First-principles data

SrCu2 in I41/amd; PBEsol (remark: without LO-TO splitting); highest phonon wavenumber at q = 0 (without LO–TO splitting) 200 cm⁻¹
bixbyite In2O3, +3% biaxial strain in the (111) plane, other dimensions held; PBEsol (remark: doubtful); mean electronic dielectric constant ε∞ 5.267; static refractive index n(0) averaged over directions 2.295; vs experiment: unstrained In2O3 (Ia-3): electronic permittivity = 4.08 (single crystal), refractive index = 1.95 (at 1250 nm)
ZnCuSr2 in R3m, no. 160; MACE-MPA-0 (machine-learned potential); isotropic shear modulus μ (Hill approximation) 10.76 GPa; Hill Young's modulus EH 27.41 GPa; elastic tensor component C11 41.27 GPa; elastic tensor component C12 14.62 GPa; elastic tensor component C13 10.55 GPa; elastic tensor component C33 30.35 GPa
ilmenite-type ZnTiO3 in R-3, +1.2% biaxial strain in the (0001) plane; SG4; volume per atom 10 Å³/atom
ZnHgS2 in Pmn21, +1.5% biaxial strain in the (001) plane, other dimensions held; HSE06; lowest zone-center optical phonon frequency (negative if imaginary) 25.16 cm⁻¹
InAlN2 in P3m1, at 6 GPa; r2SCAN; (V − V0)/V0 -3.287 %
ZnAg2Sr in R3m, no. 160; PBEsol; room-temperature resistivity 14 uOhm cm
ScY3O6 in R-3, no. 148, -1% uniaxial strain along [11-20]; HSE06; calculated Eg^dir 6.200 eV
Cd2SnK2Te4 in C2/m, no. 12; PET-OMat-S (machine-learned potential); incompressibility 18 GPa
Pb3CdTe4 in Pmmm; r2SCAN; first-shell Cd bond distance (max.) 3.238 Å
Al3Ni4Ru2Ge3 in I4/mmm, no. 139; PBEsol (remark: doubtful: the cell and its end members may not have kept one structure); mixing energy relative to RuNi2Al3 and RuNi2Ge3 in the P4/mmm structure -21.86 meV per atom
Pb2MgSe3 in P-3m1, no. 164, +2.4% biaxial strain in the (0001) plane; GW (G0W0 from PBE); calculated Eg^dir 0.708 eV